CrCo2Se4 (C2/m) / optB88-vdW (remark: doubtful: it includes the strain energy of another functional's geometry) / formation energy -0.28 eV/atom
TiHfN2 (R-3m) / DFT (PBEsol) / formation energy -1.95 eV/atom
tetragonal GaCo4Sc5 (P4/mmm) / vdW-DF2 / formation energy -0.49 eV/atom
Ti2Si2MoC5 (P3m1) / vdW-DF3-opt1 / formation energy 0.02 eV/atom